Simulation summary

| Crystal | Space group | System | Functional | Calculated band gap [eV] | experimental value |
|---|---|---|---|---|---|
| orthorhombic AgPd2Au | Cmmm, #65 | - | DFT-LDA | 0.00 | - |
| Pt3PdGe2Si2 | Pm | at 4 GPa | DFT (PBEsol) | 0.00 | - |
| tetragonal Pt2Si | I4/mmm, #139 | +3.6% uniaxial strain along [100], other dimensions held | DFT (PBE) | 0.00 | - |
| orthorhombic MgCdHF3 | Cmcm, #63 | - | PBE0@PBE | 6.65 | - |
| orthorhombic OsPAs | Pmn21, #31 | at 6 GPa | GW (G0W0 from PBE) | 1.04 | - |
| cubic Ge3N4 | I-43d, #220 | at 2 GPa | PBE0@PBE | 4.19 | - |
| Cs2CdZnO3 | Pc | - | HSE06@PBE | 2.53 | - |
| cubic K2TaNbO6 | Fm-3m, #225 | - | HSE06@PBE | 3.67 | KTa0.5Nb0.5O3 (alloy): band gap = 3.6 eV |
| w-BN | P63mc, #186 | +3% uniaxial strain along [11-20], other dimensions held | DFT (PBEsol) | 4.97 | unstrained BN (phase not stated): band gap = 6.4 eV (300 K, indirect) |
| rhombohedral Ag3GaO3 | R32, #155 | - | MS2 | 0.00 | - |
| Ti3Co3GeSi2 | P-6 | +2.4% uniaxial strain along [1-100], other dimensions held | revTPSS | 0.00 | - |
| tetragonal TiNiSi2 | P4/mmm, #123 | +2% biaxial strain in the (001) plane | DFT (PBE) | 0.00 | - |